{"formula": "Br4Cl3IIn4Tl4", "sg": "I4mm", "xc": "GGA-PBE", "remark": "doubtful: the cell and its end members may not have kept one structure", "ΔH_mix relative to TlInClBr (P4mm) and TlInIBr (P4mm) [meV per atom]": 5.102}
{"formula": "Tl2In2IClBr2", "sg": "P4mm", "xc": "MACE-MPA-0 (machine-learned potential)", "ΔH_mix relative to TlInClBr (P4mm) and TlInIBr (P4mm) [meV per atom]": 9.269}